{"formula": "hydroxylated α-cristobalite SiO2(101) (single silanols, 4.9 OH/nm²)", "case": "reaction O-SiHCl2* + H2 → O-SiH2Cl* + HCl (co-reactant's ligand exchange; following O-H* + SiHCl3 → O-SiHCl2* + HCl; the grafted Si is bonded to one O of the surface), 1.63 nm² surface cell", "xc": "transition-state theory on rev-vdW-DF2//r2SCAN+rVV10", "remark": "r2SCAN+rVV10 missed its lab check on barriers", "log10 of the rate of crossing the barrier in s⁻¹ (from the gas at 1 Torr, per free site, 100 °C)": -23.2, "log10 of the rate of crossing the barrier in s⁻¹ (from the gas at 1 Torr, per free site, 200 °C)": -17.4, "log10 of the rate of crossing the barrier in s⁻¹ (from the gas at 1 Torr, per free site, 300 °C)": -13.7, "log10 of the rate of crossing the barrier in s⁻¹ (from the gas at 1 Torr, per free site, 400 °C)": -11.0}
{"formula": "F-terminated diamond(111) with a single F on every uppermost C atom", "case": "etch step (*C)3CF + HF(g) → (*C)2CF2 + *CH (HF breaking the C-C back bond), 0.88 nm² supercell", "xc": "transition-state theory on HSE06-D3(BJ)//r2SCAN+rVV10 with a CCSD(T) cluster correction", "remark": "r2SCAN+rVV10 missed its lab check on barriers", "log10 of the rate of crossing the barrier in s⁻¹ (from the gas at 1 Torr, per free site, 25 °C)": -176.2, "log10 of the rate of crossing the barrier in s⁻¹ (from the gas at 1 Torr, per free site, 250 °C)": -99.6, "log10 of the rate of crossing the barrier in s⁻¹ (from the gas at 1 Torr, per free site, 600 °C)": -58.7}
{"formula": "bare (11-20) face of 4H-SiC", "case": "etch step CH2F2(g) → CH2 (on 1 Si) + 2 F (each on 1 Si) (CH2F2 breaking its C-F bond), surface unit cell of 1.07 nm²", "xc": "transition-state theory on r2SCAN+rVV10", "remark": "not checked against measurements; a lower path may exist; a spin crossing wasn't calculated; its electronic state is in doubt", "log10 of the rate of crossing the barrier in s⁻¹ (from the gas at 1 Torr, per free site, 250 °C)": 4.2, "log10 of the rate of crossing the barrier in s⁻¹ (from the gas at 1 Torr, per free site, 600 °C)": 3.7, "log10 of the rate constant of crossing the barrier in s⁻¹ (from the adsorbed state, 25 °C)": 7.0, "log10 of the rate constant of crossing the barrier in s⁻¹ (from the adsorbed state, 250 °C)": 9.7, "log10 of the rate constant of crossing the barrier in s⁻¹ (from the adsorbed state, 600 °C)": 11.2}
{"formula": "amorphous HfO2 with a surface OH density of 6.7 nm⁻²", "case": "reaction O-AlCl2* + H2O → O-AlCl(OH)* + HCl (co-reactant's ligand exchange; following O-H* + AlCl3 → O-AlCl2* + HCl; the grafted Al is bonded to one O and one OH of the surface), 1.19 nm² surface cell", "xc": "transition-state theory on rev-vdW-DF2//r2SCAN+rVV10", "remark": "r2SCAN+rVV10 missed its lab check on barriers; a lower path may exist; one patch of a glass that a learned potential made; the barrier may be largely the molecule's release from another site; the products lie above the transition state", "log10 of the rate of crossing the barrier in s⁻¹ (from the gas at 1 Torr, per free site, 100 °C)": -1.7, "log10 of the rate of crossing the barrier in s⁻¹ (from the gas at 1 Torr, per free site, 200 °C)": -0.9, "log10 of the rate of crossing the barrier in s⁻¹ (from the gas at 1 Torr, per free site, 300 °C)": -0.4, "log10 of the rate of crossing the barrier in s⁻¹ (from the gas at 1 Torr, per free site, 400 °C)": 0.1, "log10 of the rate constant of crossing the barrier in s⁻¹ (from the adsorbed state, 100 °C)": -0.9, "log10 of the rate constant of crossing the barrier in s⁻¹ (from the adsorbed state, 200 °C)": 2.1}
{"formula": "Ge(111) with a monolayer of H (one on each outermost Ge atom)", "case": "etch step (*Ge)SiH2(OH) + HCl(g) → *GeH + SiH2Cl(OH)(g) (HCl breaking the last Si-Ge back bond), 1.25 nm² supercell", "xc": "transition-state theory on HSE06-D3(BJ)//r2SCAN+rVV10 with a ωB97M-V cluster correction", "remark": "r2SCAN+rVV10 missed its lab check on barriers", "log10 of the rate of crossing the barrier in s⁻¹ (from the gas at 1 Torr, per free site, 25 °C)": -18.3, "log10 of the rate of crossing the barrier in s⁻¹ (from the gas at 1 Torr, per free site, 250 °C)": -9.5, "log10 of the rate of crossing the barrier in s⁻¹ (from the gas at 1 Torr, per free site, 600 °C)": -4.6, "log10 of the rate constant of crossing the barrier in s⁻¹ (from the adsorbed state, 25 °C)": -12.8, "log10 of the rate constant of crossing the barrier in s⁻¹ (from the adsorbed state, 250 °C)": -2.1, "log10 of the rate constant of crossing the barrier in s⁻¹ (from the adsorbed state, 600 °C)": 3.6}
{"formula": "Si(110) with a monolayer of H (one on each outermost Si atom)", "case": "etch step (*Si)(*SiH)2Si• + PF5(g) → (*Si)(*SiH)2SiF + PF4(g) (the dangling bond taking F from PF5), 1.25 nm² supercell", "xc": "transition-state theory on rev-vdW-DF2//r2SCAN+rVV10", "remark": "r2SCAN+rVV10 missed its lab check on barriers; semilocal DFT tends to lower or remove radicals' barriers", "log10 of the rate of crossing the barrier in s⁻¹ (from the gas at 1 Torr, per free site, 25 °C)": -1.6, "log10 of the rate of crossing the barrier in s⁻¹ (from the gas at 1 Torr, per free site, 250 °C)": -0.4, "log10 of the rate of crossing the barrier in s⁻¹ (from the gas at 1 Torr, per free site, 600 °C)": 0.5, "log10 of the rate constant of crossing the barrier in s⁻¹ (from the adsorbed state, 25 °C)": 6.2, "log10 of the rate constant of crossing the barrier in s⁻¹ (from the adsorbed state, 250 °C)": 8.7}
{"formula": "clean Ge(001)-2×1", "case": "reaction Si2H6(g) → Si2H5* + H* (dissociative adsorption; Si2H5 goes to the Ge atom and H to the B atom) at the two atoms of one dimer (bare Ge and bare B), 2.56 nm² cell", "xc": "transition-state theory on r2SCAN+rVV10", "remark": "this method missed its lab check on barriers; a barrierless path may exist; one fragment hasn't reached its own site", "log10 of the rate of crossing the barrier in s⁻¹ (from the gas at 1 Torr, per free site, 300 °C)": 4.4, "log10 of the rate of crossing the barrier in s⁻¹ (from the gas at 1 Torr, per free site, 400 °C)": 4.0, "log10 of the rate of crossing the barrier in s⁻¹ (from the gas at 1 Torr, per free site, 500 °C)": 3.8, "log10 of the rate constant of crossing the barrier in s⁻¹ (from the adsorbed state, 300 °C)": 10.9, "log10 of the rate constant of crossing the barrier in s⁻¹ (from the adsorbed state, 400 °C)": 11.2, "log10 of the rate constant of crossing the barrier in s⁻¹ (from the adsorbed state, 500 °C)": 11.4}
{"formula": "(0001) face of beta-Si3N4 carrying 6.0 NH2 and 6.0 NH groups per square nanometer", "case": "etch step (*N)2(*NH)HfF + HF(g) → (*N)2HfF2···*NH2 (HF adding across the Hf-N back bond (to *NH); Hf in place of the reacting Si atom; the site also has a dative bond to *NH), 1.50 nm² supercell", "xc": "transition-state theory on RPBE//r2SCAN+rVV10", "remark": "r2SCAN+rVV10 missed its lab check on barriers", "log10 of the rate of crossing the barrier in s⁻¹ (from the gas at 1 Torr, per free site, 250 °C)": -0.6, "log10 of the rate of crossing the barrier in s⁻¹ (from the gas at 1 Torr, per free site, 600 °C)": 0.9, "log10 of the rate constant of crossing the barrier in s⁻¹ (from the adsorbed state, 25 °C)": 0.0, "log10 of the rate constant of crossing the barrier in s⁻¹ (from the adsorbed state, 250 °C)": 5.7, "log10 of the rate constant of crossing the barrier in s⁻¹ (from the adsorbed state, 600 °C)": 8.8}
{"formula": "hydroxylated monoclinic ZrO2(001), with 7.5 bridging OH per nm²", "case": "reaction O-AlMe(OiPr)* + H2O → O-Al(OH)(OiPr)* + CH4 (co-reactant's ligand exchange; following O-H* + AlMe2(OiPr) → O-AlMe(OiPr)* + CH4; the grafted Al is bonded to two O and one OH of the surface), 1.07 nm² cell", "xc": "transition-state theory on r2SCAN+rVV10", "remark": "this method missed its lab check on barriers", "log10 of the rate of crossing the barrier in s⁻¹ (from the gas at 1 Torr, per free site, 200 °C)": 3.4, "log10 of the rate of crossing the barrier in s⁻¹ (from the gas at 1 Torr, per free site, 300 °C)": 3.0, "log10 of the rate of crossing the barrier in s⁻¹ (from the gas at 1 Torr, per free site, 400 °C)": 2.8, "log10 of the rate constant of crossing the barrier in s⁻¹ (from the adsorbed state, 100 °C)": 2.1, "log10 of the rate constant of crossing the barrier in s⁻¹ (from the adsorbed state, 200 °C)": 4.2, "log10 of the rate constant of crossing the barrier in s⁻¹ (from the adsorbed state, 300 °C)": 5.6}
{"formula": "β-ZrF4(-111)", "case": "ligand transfer F* + TiCl4 → Cl* + TiFCl3, which hands Cl to a top Zr atom (originally bonded to 6 F), 1.80 nm² cell", "xc": "transition-state theory on rev-vdW-DF2//r2SCAN+rVV10", "remark": "r2SCAN+rVV10 missed its lab check on barriers; a higher saddle may lie on the way; the products lie above the transition state", "log10 of the rate of crossing the barrier in s⁻¹ (from the gas at 1 Torr, per free site, 150 °C)": 0.5, "log10 of the rate of crossing the barrier in s⁻¹ (from the gas at 1 Torr, per free site, 250 °C)": 0.6, "log10 of the rate of crossing the barrier in s⁻¹ (from the gas at 1 Torr, per free site, 350 °C)": 0.6, "log10 of the rate constant of crossing the barrier in s⁻¹ (from the adsorbed state, 150 °C)": 8.7, "log10 of the rate constant of crossing the barrier in s⁻¹ (from the adsorbed state, 250 °C)": 9.3, "log10 of the rate constant of crossing the barrier in s⁻¹ (from the adsorbed state, 350 °C)": 9.8}
{"formula": "fluorinated TiO2 anatase (101), 5.2 terminal and 5.2 bridging F atoms per nm²", "case": "etch step *TiF + HF(g) → *TiF-F + H (on 1 O), where F is shared with Ti (HF splitting its H-F bond), at a site with one Ti that starts bonded to O at 1.86, O at 1.93, O at 1.93, O at 1.96, O at 2.00 and F at 1.98 Å, 1.16 nm² cell", "xc": "transition-state theory on rev-vdW-DF2//r2SCAN+rVV10", "remark": "not checked against measurements", "log10 of the rate of crossing the barrier in s⁻¹ (from the gas at 1 Torr, per free site, 25 °C)": -22.8, "log10 of the rate of crossing the barrier in s⁻¹ (from the gas at 1 Torr, per free site, 250 °C)": -12.0, "log10 of the rate of crossing the barrier in s⁻¹ (from the gas at 1 Torr, per free site, 600 °C)": -6.3, "log10 of the rate constant of crossing the barrier in s⁻¹ (from the adsorbed state, 25 °C)": -16.0, "log10 of the rate constant of crossing the barrier in s⁻¹ (from the adsorbed state, 250 °C)": -4.3}
{"formula": "bare Ni(100)", "case": "etch step CH3Cl(g) → CH3 (on 2 Ni) + Cl (on 4 Ni) (CH3Cl breaking its C-Cl bond), 0.96 nm² cell", "xc": "transition-state theory on rev-vdW-DF2//r2SCAN+rVV10", "remark": "not checked against measurements", "log10 of the rate of crossing the barrier in s⁻¹ (from the gas at 1 Torr, per free site, 600 °C)": 4.5, "log10 of the rate constant of crossing the barrier in s⁻¹ (from the adsorbed state, 25 °C)": 8.1, "log10 of the rate constant of crossing the barrier in s⁻¹ (from the adsorbed state, 250 °C)": 10.5, "log10 of the rate constant of crossing the barrier in s⁻¹ (from the adsorbed state, 600 °C)": 11.8}